DFT results

crystal	system	method	remark	C_Q(¹⁷O) [MHz]
amorphous InGaZnO4 quenched at 270 K/ps	O atom (bonded to 1 In, 1 Ga and 1 Zn at 1.83 to 2.13 Å), melt-quench model no. 1, without defects	LAK on r2SCAN geometries	such values missed their lab check; a learned potential made the glass	4.88